| Compound | Space group | Case | Theory | Longitudinal sound velocity v_l (polycrystalline) [km s⁻¹] | Polycrystalline transverse sound velocity [km s⁻¹] | Elastic-constant Debye temperature T_D [K] |
|---|---|---|---|---|---|---|
| Fe14AlPb | Cmmm | - | DFT-r2SCAN | 5.089 | 2.456 | 352.6 |
| double perovskite NaBa2O6I | - | - | SevenNet-l3i5 (machine-learned potential) | 4.883 | 2.779 | 371.7 |
| WIr7 | Fm-3m | - | PET-OMat-S (machine-learned potential) | 5.330 | 3.063 | 413.9 |
| V2Ni3Pd3 | Fmmm | - | DFT-PBEsol | 5.976 | 3.186 | 455.6 |
| PdCu4Sn | F-43m | - | MACE-MPA-0 (machine-learned potential) | 4.006 | 1.885 | 261.5 |
| Sn3P4 | P-43m | on the lattice of Ge3P4 | PET-OMat-S (machine-learned potential) | 4.717 | 2.356 | 286.1 |
| Mo2IrNiSi2 | F-43m | - | PET-OMat-S (machine-learned potential) | 5.306 | 2.175 | 293.0 |
| TiCu4Cd | F-43m | keeping the ZrCu4Cd lattice | MACE-MPA-0 (machine-learned potential) | 4.223 | 2.320 | 314.6 |